Simulation summary

tetragonal AgAl2Cu (P4mm) (uniaxial [100] strain of +3%) was studied in PBEsol (remark: doubtful), where its E(ε) − E(0) equals 2.551 meV atom⁻¹.

tetragonal Hf2Ni2Sn (P4/mbm) (uniaxial [001] strain of -0.5%) was studied in SevenNet-0 (machine-learned potential), where its E(ε) − E(0) equals 0.069 meV atom⁻¹ and its uniaxial stress σ (positive in tension) equals -0.263 GPa.

Al4NPAs2 (Cm) (+1.5% biaxial strain in the (001) plane) was studied in PBEsol, where its E(ε) − E(0) equals 3.647 meV atom⁻¹ and its avg. in-plane stress (+ = tension) equals 2.061 GPa.

Within SevenNet-l3i5 (machine-learned potential), rhombohedral InO6Ti3 (R3) is found to have a lowest zone-center optical phonon frequency (negative if imaginary) of 79.43 cm⁻¹.

hexagonal B2N3Sb (P6_3/mmc) was studied in rev-vdW-DF2, where its density ρ equals 4.401 g/cm3, its average nearest-neighbor distance equals 1.811 Å, its a-axis length equals 3.133 Å, its lattice parameter c equals 16.46 Å and its average distance from the Sb site to its 3 nearest neighbors equals 1.809 Å.

Within r2SCAN+rVV10, hexagonal HfO2W (P-6) is found to have a DOS within ~0.4 eV of EF of 0.500 states/eV per atom.

tetragonal AlHg4Sr5 (P4/mmm) was studied in SevenNet-l3i5 (machine-learned potential), where its formation energy from the elements equals -0.45 eV/atom.

Within PET-OMat-S (machine-learned potential), hexagonal Ga2La (P6/mmm) (biaxial ε∥ = -1.5%, (0001) plane) is found to have an E(ε) − E(0) of 4.830 meV atom⁻¹ and an avg. in-plane stress (+ = tension) of -2.312 GPa.

Within PBE, monoclinic Mn6Ni5Pt (P2/m) (biaxial ε∥ = -1.2%, (010) plane) is found to have a magnetic moment of 2.20 Bohr magnetons per atom.

Within PBE, hexagonal Al2B3Cs3Nb (P-62m) is found to have a volume per atom of 25.6 A^3/atom.

Within AM05, tetragonal AlGa2Sb3 (I-4m2) is found to have a hole conductivity effective mass (directional harmonic mean) of 0.065 mₑ, a Hill shear modulus of 30.84 GPa, a VRH-averaged elastic modulus E of 76.86 GPa, an elastic stiffness constant C11 of 96.58 GPa and an elastic stiffness constant C12 of 18.75 GPa.

double perovskite MgO6Pb2Te (Fm-3m) (biaxial ε∥ = +1%, (001) plane) was studied in HSE06@PBE, where its theoretical band-gap energy equals 3.81 eV.